DFT results

tetragonal MoWSe₆ [P4mm, No. 99] | AM05 (remark: doubtful: it includes the strain energy of another functional's geometry) | formation energy 0.17 eV/atom
tetragonal FeNi₄Zn₃ [P4/mmm, No. 123], ε_biax = -1% in the (001) plane | PBEsol | volume 11.3 Å³/atom
orthorhombic Cu₂FeGeSe₄ [Pmn2₁, No. 31] | MACE-MPA-0 (machine-learned potential) (remark: not the ground state) | formation energy -0.22 eV/atom
hexagonal CrS [P6₃/mmc, No. 194] | LDA (remark: not the ground state; doubtful: it relaxed to a cell whose proportions differ from the given one's by over 8%) | formation energy -0.62 eV/atom; vs experimental value: CrS (phase not stated): formation enthalpy -0.8069 eV/atom (298 K)
In2Ga3P2Sb3 [R3m] | PET-MAD-S 1.6 (machine-learned potential) | volume 27.6 Å³/atom
trigonal Ba₂CaSe₃ [P3̄m1, No. 164] | SevenNet-0+D3(BJ) (machine-learned potential) | volume 32.0 Å³/atom
monoclinic TiZr₂S₅Se [Cm, No. 8] | HSE06+D3(BJ) | calculated smallest direct gap 1.337 eV | median energy of the optical transitions 4.150 eV
monoclinic H₄CoO₂Br₂ [C2/m, No. 12] | PBEsol+SOC | largest spin moment on one atom 2.480 μB | largest orbital moment on one atom, in size 0.197 μB